Simulation summary

When Y₃Rh₃In₂Sn [Amm2] is calculated with r2SCAN, the NN Rh–Sn separation is 2.70 Å, the NN Rh–In separation is 2.76 Å and the NN Y–Rh separation is 2.97 Å.

We ran r2SCAN on full-Heusler YPd₂Bi (remark: elastically unstable) and found that its 11 component of the elastic stiffness tensor in Voigt notation is 99.2 GPa, its 12 component of the elastic stiffness tensor in Voigt notation is 109 GPa and its 44 component of the elastic stiffness tensor in Voigt notation is 38.4 GPa.

We ran r²SCAN with spin–orbit coupling on Sn₂TeSe [Pmc2₁] and found that its valence-band spin splitting Δv is 47 meV, its k-linear spin-splitting coefficient of the valence band is 0.44 eV Å and its conduction-band spin splitting is 120 meV.

We ran HSE06 on Ba₃Si₄As₆ [P2₁/m] and found that its computed smallest direct band-gap energy Eg,dir is 0.91 eV and its computed E_gap with SO coupling is 0.90 eV.

We ran r2SCAN on YScMg₂ [P4/mmm] and found that its real permittivity ε′ at 633 nm is -3.7 and its imaginary part of the dielectric constant at a wavelength of 633 nm is 17.

When EuHfSi₂O₇ [C2] is calculated with r2SCAN, the E(VB) − E(VB−1) in the spin channel of the valence-band maximum is 0.01 eV.

We ran HSE06 on BaAgVTe₃ [P2₁/m] and found that its computed smallest direct band-gap energy Eg,dir is 0.75 eV.

When TiAs2 [C2/m] is calculated with r2SCAN, the CIE 1976 lightness is 76, the CIELAB a* is 1, the colour coordinate b* is -2 and the metric chroma C*ab is 2.

We ran r²SCAN+rVV10 on Rb₂Hg₂UI₆ [C2/m] and found that its NN U–I separation is 3.02 Å, its NN Rb–I separation is 3.64 Å and its NN Hg–I separation is 3.68 Å.

We ran HSE06 on Sr₃MoN₄ [Pmn2₁] and found that its computed smallest direct band-gap energy Eg,dir is 3.31 eV and its computed E_gap with SO coupling is 3.19 eV.

When Nb2WFe5B2 [P4/mbm] is calculated with r2SCAN, the NN Fe–B separation is 2.10 Å, the NN W–Fe separation is 2.50 Å and the NN Nb–B separation is 2.53 Å.

We ran r2SCAN on La2Sc2Si2O [I4/mmm] and found that its Si 3p electron count per atom (filled states) is 3.2, its Si 3p-band center vs. EF (occupied states) is -2.08 eV, its O 2p electron count per atom (filled states) is 4.9 and its O 2p-band center vs. EF (occupied states) is -6.19 eV.

We ran r2SCAN on PmCoH₆ [R3̄m] and found that its ab-plane hole mass is 6.9 m_0 and its c-axis hole mass mh,c is 7.5 m_0.

We ran r2SCAN on Nb₃Fe [P2₁/m] and found that its average Bader volume per Nb atom is 16.9 Å3 and its average Bader volume per Fe atom is 15.4 Å3.

We ran r2SCAN on K₃NaRe₂O₉ [P6₃/mmc] and found that its electron effective mass m* is 3.10 m_0.

We ran r2SCAN on Mo₄Rh₃Ir₂ [C2/m] and found that its cell volume per atom is 15 A^3/atom.

We ran r²SCAN+U on K₃CuNi₂F₉ [C2/m] and found that its cell volume per atom is 13 A^3/atom.

We ran r²SCAN+rVV10 on C24H32I6N4Pb [P-1] and found that its N 2p electron count per atom (filled states) is 3.5, its centroid of the occupied N 2p PDOS (E_VBM = 0) is -8.97 eV, its H 1s electron count per atom (filled states) is 0.6, its centroid of the occupied H 1s PDOS (E_VBM = 0) is -6.85 eV, its Pb 6s electron count per atom (filled states) is 2.0 and its centroid of the occupied Pb 6s PDOS (E_VBM = 0) is -6.67 eV.

When SmCrTeO₆ [P3̄1c] is calculated with r²SCAN+U (remark: 4f levels left out; 4f moments left out), the band gap pressure coefficient is 19.6 meV/GPa, the computed volumetric deformation potential of the energy gap is -3.02 eV, the computed rate of change of the minimum vertical gap with the natural logarithm of volume is -3.10 eV, the volume dependence of the magnetic moment, ∂ln m/∂ln V is 0.13 and the bulk modulus is 154 GPa.

When Mg₂Pd₂In [R3̄m] is calculated with r2SCAN, the free-carrier plasma frequency is 6.85 eV, the √⟨v_F²⟩ is 9.65 ×10⁵ m/s, the bulk resistivity × electron mean free path is 10.5 ×10⁻¹⁶ Ω m², the minimum plasma frequency is 5.39 eV, the maximum plasma frequency is 7.47 eV and the electrical resistivity times electron mean free path (ρ·λ) for transport along the best axis is 9.20 ×10⁻¹⁶ Ω m².

When RbFeCl₃·2H₂O [Pcca] is calculated with r²SCAN+U, the Rb 4p electron count per atom (filled states) is 6.0, the centroid of the occupied Rb 4p PDOS (E_VBM = 0) is -9.99 eV, the Fe 3d electron count per atom (filled states) is 6.2, the centroid of the occupied Fe 3d PDOS (E_VBM = 0) is -3.31 eV, the O 2p electron count per atom (filled states) is 5.0 and the centroid of the occupied O 2p PDOS (E_VBM = 0) is -5.59 eV.

We ran r²SCAN+U on CoGeRuO₆ [P3̄1c] and found that its abs(CQ) for Ge is 6.34 MHz, its highest ν_NQR(Ge) is 1.06 MHz, its electric field gradient (EFG) Vzz at ruthenium nuclei is 5.15 ×10²¹ V/m², its Ru-site field-gradient asymmetry parameter is 0.00, its abs(CQ) for Ru is 57.3 MHz and its highest ν_NQR(Ru) is 17.2 MHz.

We ran r²SCAN+rVV10 on CsTl2LaCl6 [R3] and found that its NN La–Cl separation is 2.78 Å, its NN Tl–Cl separation is 3.12 Å and its NN Cs–Cl separation is 3.34 Å.

When Bi₂Cu₂ZrO₄Se₂ [I4/mmm] is calculated with r2SCAN, the distance to the convex hull is 52 meV per atom, the cohesive energy is 4.63 eV/atom, the volumetric mass density is 8.41 g cm⁻³ and the spin-orbit-corrected formation energy per atom is -1.416 eV/atom.

When CaB₂O₄ [Pbcn] is calculated with r2SCAN, the B 2p electron count per atom (filled states) is 1.1, the centroid of the occupied B 2p PDOS (E_VBM = 0) is -4.76 eV, the O 2p electron count per atom (filled states) is 5.0 and the centroid of the occupied O 2p PDOS (E_VBM = 0) is -2.72 eV.

When CsCl-type CsF [Pm-3m] is calculated with r2SCAN, the band gap pressure coefficient is 25.7 meV/GPa, the computed volumetric deformation potential of the energy gap is -0.81 eV, the computed rate of change of the minimum vertical gap with the natural logarithm of volume is -0.81 eV and the bulk modulus is 31.4 GPa. Experimentally, CsF (rock-salt, Fm-3m) has a bulk modulus of 23.5 GPa.

We ran r²SCAN+U on Rb2LiPuF6 [Fm-3m] and found that its opposite-spin valence band edge below the VBM is 4.24 eV and its onset of opposite-spin states above the bottom of the conduction band is 0.96 eV.

We ran r2SCAN on LaZn₂Ga₂ [I4/mmm] and found that its average Bader charge of La is 1.46 e, its average Bader charge of Zn is -0.18 e and its average Bader charge of Ga is -0.55 e.

We ran r²SCAN+rVV10 on C12H16N2O [P-1] and found that its computed band gap Eg is 2.9 eV.

We ran r2SCAN on Zr₂TiRu₅B₂ [P4/mbm] and found that its reflectance (λ = 450 nm) is 56 %, its reflectance (λ = 550 nm) is 54 %, its reflectance (λ = 633 nm) is 52 % and its reflectance (λ = 650 nm) is 51 %.

When CePdGeH [P4/nmm] is calculated with r2SCAN, the average Bader charge of Ce is 1.61 e, the average Bader charge of Pd is -0.57 e, the average Bader charge of Ge is -0.37 e and the average Bader charge of H is -0.67 e.

We ran r2SCAN on Gd [R3̄m] and found that its maximum integrated spin magnetization within an atomic sphere is 7.71 μ_B. Experiment gives Gd (phase not stated) an ordered moment of 7 μB (for Gd, 4.2 K, neutron diffraction).